{"formula": "Au4Pt4Zr", "sg": "I4/mmm, No. 139", "xc": "EAM (force field)", "volume [Å³ per atom]": 17.0}
{"formula": "Pt5Cu", "sg": "P-6m2", "xc": "WC", "density of states within about 0.2 eV of the Fermi level [states/eV per atom]": 1.321}
{"formula": "GeRuTa", "sg": "P-6m2, No. 187", "xc": "PET-OMAD-S (machine-learned potential)", "formation energy [eV per atom]": -0.37}
{"formula": "Zr4ZnCdS", "sg": "P-1", "xc": "DFT (PBEsol)", "formation energy [eV per atom]": -0.60}
{"formula": "MgPbSn2Te4", "sg": "Imma, No. 74", "case": "Imma order with 46% unlike pairs", "xc": "DFT (r2SCAN)", "volume [Å³ per atom]": 31.7}
{"formula": "Cd3Mg3Se2Te4", "sg": "Cm, No. 8", "xc": "DFT (r2SCAN)", "calculated smallest direct gap [eV]": 1.811}
{"formula": "Cu2Ge", "sg": "P4/nmm, No. 129", "xc": "RPA@r2SCAN", "energy relative to the Fm-3m structure [meV/atom]": -96.57}
{"formula": "Ga6NP4As", "sg": "P3m1", "xc": "BEEF-vdW", "elastic constant C44 [GPa]": 42.19, "Poisson's ratio (Hill average)": 0.275, "Vickers hardness (empirical estimate) [GPa]": 6.044, "longitudinal speed of sound in a polycrystal [km/s]": 5.439, "transverse speed of sound in a polycrystal [km/s]": 3.029, "elastic Debye temperature [K]": 369.8}
{"formula": "Cr5NbW4", "sg": "P4/mmm, No. 123", "xc": "hybrid DFT (HSE06)", "volume [Å³ per atom]": 13.7}
{"formula": "AlCuSSe", "sg": "I212121, No. 24", "case": "+3% biaxial strain in the (010) plane", "xc": "SevenNet-l3i5 (machine-learned potential)", "energy relative to the unstrained cell [meV/atom]": 8.750, "mean in-plane stress, positive in tension [GPa]": 2.270}
{"formula": "Mn2NpSi2", "sg": "I4/mmm, No. 139", "xc": "DFT-LDA", "magnetic moment [μB per atom]": 1.30}
{"formula": "SeSnTi", "sg": "P4/nmm, No. 129", "xc": "DFT (r2SCAN)", "formation energy [eV per atom]": -0.58}
{"formula": "BaClSbSr", "sg": "R3m, No. 160", "xc": "SevenNet-0 (machine-learned potential)", "lowest optical phonon at the zone centre (negative if imaginary) [cm⁻¹]": 49.49}
{"formula": "Ba2F6Pt", "sg": "I4/mmm, No. 139", "xc": "DFT (r2SCAN)", "density [g/cm³]": 6.716, "mean distance to the nearest neighbour [Å]": 2.334, "lattice constant a [Å]": 4.495, "lattice constant c [Å]": 14.29, "mean distance from the Pt site to its 6 nearest neighbours [Å]": 2.165}
{"formula": "Ba4NaO12Ta3", "sg": "Im-3m, No. 229", "xc": "DFT (PBEsol)", "formation energy [eV per atom]": -2.98}
{"formula": "STe5Zn6", "sg": "P3m1, No. 156", "xc": "DFT (r2SCAN)", "onset of strong absorption (10 per μm) [eV]": 3.084, "reflectance at 589 nm [%]": 25.23, "refractive index at 589 nm": 3.017, "extinction coefficient at 589 nm": 0.072, "refractive index at 193 nm": 1.694, "extinction coefficient at 193 nm": 2.502}